formula, symmetry, system, method, remark, result
Ti2ZnN MAX phase, -, under biaxial strain of +2% in the (0001) plane, PBEsol+DMFT, -, largest paramagnetic-state d-shell local moment at long times 0.094 μB; largest instantaneous d-shell magnetic moment 1.577 μB; effective mass enhancement 1.177
CoAu2CuGe2, Immm, -, PBEsol+DMFT, -, largest paramagnetic-state d-shell local moment at long times 0.350 μB; largest instantaneous d-shell magnetic moment 1.423 μB; effective mass enhancement 1.367
HfTi2N, Cmmm, -, PBEsol+DMFT, -, largest paramagnetic-state d-shell local moment at long times 0.041 μB; largest instantaneous d-shell magnetic moment 1.573 μB; effective mass enhancement 1.120
NiAu7, I4/mmm, -, PBEsol+DMFT, -, largest paramagnetic-state d-shell local moment at long times 0.520 μB; largest instantaneous d-shell magnetic moment 0.998 μB; effective mass enhancement 1.899
TaFe6Al, P4/mmm, -, PBEsol+DMFT, -, largest paramagnetic-state d-shell local moment at long times 1.484 μB; largest instantaneous d-shell magnetic moment 2.153 μB
MgVBr6, R-3, -1.5% biaxial strain in the (0001) plane, PBEsol+DMFT, -, largest paramagnetic-state d-shell local moment at long times 1.194 μB; largest instantaneous d-shell magnetic moment 1.877 μB; effective mass enhancement 2.384
MnFe5Pt2, I4/mmm, -, PBEsol+DMFT, -, largest paramagnetic-state d-shell local moment at long times 3.132 μB; largest instantaneous d-shell magnetic moment 3.412 μB
Mn6S4SeTe, Cm, -, PBEsol+DMFT, not the ground state, largest paramagnetic-state d-shell local moment at long times 4.827 μB; largest instantaneous d-shell magnetic moment 4.845 μB
FeRh2S4, P-1, "+2% uniaxial deformation along [001], cell otherwise fixed", PBEsol+DMFT, -, largest paramagnetic-state d-shell local moment at long times 0.962 μB; largest instantaneous d-shell magnetic moment 1.813 μB; effective mass enhancement 2.208
Fe5Ni6Al, Immm, +0.75% axial strain in the [001] direction, PBEsol+DMFT, -, largest paramagnetic-state d-shell local moment at long times 2.151 μB; largest instantaneous d-shell magnetic moment 2.538 μB
CoPt2Cu, P4/mmm, -, PBEsol+DMFT, -, largest paramagnetic-state d-shell local moment at long times 1.489 μB; largest instantaneous d-shell magnetic moment 1.864 μB; effective mass enhancement 2.724
MnFeZrGe2, I-4m2, at 3 gigapascals, PBEsol+DMFT, -, largest paramagnetic-state d-shell local moment at long times 2.531 μB; largest instantaneous d-shell magnetic moment 2.921 μB
ReMo2Se4Te2, P3m1, -, PBEsol+DMFT, -, largest paramagnetic-state d-shell local moment at long times 0.105 μB; largest instantaneous d-shell magnetic moment 1.774 μB; effective mass enhancement 1.025
ScMnPb, Pnma, -, PBEsol+DMFT, -, largest paramagnetic-state d-shell local moment at long times 3.379 μB; largest instantaneous d-shell magnetic moment 3.551 μB
Ti5Se4, I4/m, -, PBEsol+DMFT, -, largest paramagnetic-state d-shell local moment at long times 0.201 μB; largest instantaneous d-shell magnetic moment 1.644 μB; effective mass enhancement 1.254
VMoS4, C2/m, -, PBEsol+DMFT, -, largest paramagnetic-state d-shell local moment at long times 0.300 μB; largest instantaneous d-shell magnetic moment 1.806 μB; effective mass enhancement 1.249
Mo2IrCo5, Amm2, "+2.25% shear, axes [010] and [100]", PBEsol+DMFT, -, largest paramagnetic-state d-shell local moment at long times 0.374 μB; largest instantaneous d-shell magnetic moment 1.772 μB; effective mass enhancement 1.558
V5S4, I4/m, +0.5% axial strain in the [001] direction, PBEsol+DMFT, -, largest paramagnetic-state d-shell local moment at long times 0.249 μB; largest instantaneous d-shell magnetic moment 1.860 μB; effective mass enhancement 1.320
ZrTaNb6, Amm2, "+1.2% shear, axes [001] and [010]", PBEsol+DMFT, -, largest paramagnetic-state d-shell local moment at long times 0.172 μB; largest instantaneous d-shell magnetic moment 1.755 μB; effective mass enhancement 1.097
MoV2N, P4/nmm, -, PBEsol+DMFT, -, largest paramagnetic-state d-shell local moment at long times 0.234 μB; largest instantaneous d-shell magnetic moment 1.902 μB; effective mass enhancement 1.270
NiSe2, P-3m1, -, PBEsol+DMFT, -, largest paramagnetic-state d-shell local moment at long times 0.061 μB; largest instantaneous d-shell magnetic moment 0.994 μB; effective mass enhancement 1.111
TiMoN2, P4/mmm, -, PBEsol+DMFT, -, largest paramagnetic-state d-shell local moment at long times 0.244 μB; largest instantaneous d-shell magnetic moment 1.684 μB; effective mass enhancement 1.217
Co8Pt, I4/mmm, -, PBEsol+DMFT, -, largest paramagnetic-state d-shell local moment at long times 0.896 μB; largest instantaneous d-shell magnetic moment 1.667 μB; effective mass enhancement 2.466
Mn2Co4AlGe, P4/mmm, -, PBEsol+DMFT, -, largest paramagnetic-state d-shell local moment at long times 3.317 μB; largest instantaneous d-shell magnetic moment 3.517 μB